Calculated properties

- triclinic Rb2Sb2TeSe3 (P1, #1): r²SCAN formation energy -0.8 eV/atom
- orthorhombic Co7LiCu4 (Pmm2, #25): TM (remark: doubtful: it includes the strain energy of another functional's geometry) formation energy 0.1 eV/atom